{"compound": "W replacing Cu at the Σ5 [001](310) symmetrical tilt boundary of fcc Cu", "system": "one W per 0.20 nm² of grain boundary, 0 K tensile test along the boundary normal without Poisson contraction, 40-site bicrystal, smallest width 3.6 Å, boundary separation 12 Å, strain referenced to the pristine bicrystal length, tensile positive", "method": "GGA-PBEsol", "tensile stress at 0% strain [GPa]": 0.0, "tensile stress at 3% strain [GPa]": 5.9, "tensile stress at 6% strain [GPa]": 10.8, "tensile stress at 9% strain [GPa]": 14.8, "tensile stress at 12% strain [GPa]": 17.9, "tensile stress at 15% strain [GPa]": 20.3}